{"compound": "trigonal Co2ZrP2", "space_group": "P-3m1", "system": "pressure: 4.5 GPa", "method": "r2SCAN", "lowest optical phonon at the zone centre (negative if imaginary) [cm⁻¹]": 178.4}
{"compound": "monoclinic Zn4SeS2Te", "space_group": "Cm", "system": "under uniaxial strain of +3.6% in the [100] direction", "method": "HSE06", "lowest optical phonon at the zone centre (negative if imaginary) [cm⁻¹]": 55.02}
{"compound": "tetragonal InBAl2Sb4", "space_group": "I-4", "method": "PBEsol", "lowest optical phonon at the zone centre (negative if imaginary) [cm⁻¹]": 56.94}
{"compound": "cubic InIrBe4", "space_group": "F-43m", "method": "PET-OMAD-S (machine-learned potential)", "lowest optical phonon at the zone centre (negative if imaginary) [cm⁻¹]": 163.9, "mean lattice thermal conductivity at 300 K [W/(m K)]": 7.956, "mean lattice thermal conductivity at 300 K with a single isotope of each element [W/(m K)]": 7.973}